Calculated properties

We ran r2SCAN+rVV10 on monolayer WSi2N4 on Sn(100) and found that its unrelaxed work of separation is 0.323 J/m², its spacing is 3.56 Å, its work function of the contact is 4.24 eV and its change of vacuum level on adding the sheet is -0.278 eV.
We ran r2SCAN+rVV10 on single-layer SnO in contact with NbSe2 and found that its unrelaxed work of separation is 0.264 J/m², its spacing is 3.44 Å, its work function of the contact is 5.79 eV and its change of vacuum level on adding the sheet is -0.602 eV.
We ran r2SCAN+rVV10 on single-layer arsenene in contact with Ag (111) and found that its unrelaxed work of separation is 0.817 J/m², its spacing is 2.58 Å, its work function of the contact is 4.56 eV and its change of vacuum level on adding the sheet is -0.425 eV.
When single-layer GaS in contact with IrO2 (110) is calculated with r2SCAN+rVV10, the unrelaxed work of separation is 0.403 J/m², the spacing is 2.29 Å, the work function of the contact is 5.98 eV and the change of vacuum level on adding the sheet is -0.351 eV.
We ran r2SCAN+rVV10 on single-layer antimonene in contact with Cu (111) and found that its unrelaxed work of separation is 1.23 J/m², its spacing is 2.40 Å, its work function of the contact is 5.03 eV and its change of vacuum level on adding the sheet is -0.837 eV.
When single-layer α-In2Se3 (octahedral In down) in contact with Rh (100) is calculated with r2SCAN+rVV10 (remark: the sheet didn't stay whole), the unrelaxed work of separation is 4.27 J/m², the spacing is 1.65 Å, the work function of the contact is 5.22 eV and the change of vacuum level on adding the sheet is -0.956 eV.
We ran r2SCAN+rVV10 on single-layer PbI2 in contact with VSe2 and found that its unrelaxed work of separation is 0.204 J/m², its spacing is 3.58 Å, its work function of the contact is 5.24 eV and its change of vacuum level on adding the sheet is -0.116 eV.
When single-layer GeS in contact with ZrN (100) is calculated with r2SCAN+rVV10 (remark: the sheet didn't stay whole), the unrelaxed work of separation is 1.26 J/m², the spacing is 2.81 Å, the work function of the contact is 2.23 eV and the change of vacuum level on adding the sheet is 1.41 eV.